Crystal, Space group, System, Theory, Surface energy [J/m2]
W3MnSi8, P4/mmm, (100) slab, r2SCAN, 2.04
Nb4GaC3, P6_3/mmc, (10-10) slab, r2SCAN, 2.21